Simulation summary

Li5CuNb2S8 (P1, triclinic), two dopants in close proximity by DFT (r2SCAN) -> shortest distance between the two Cu atoms 3.981 Å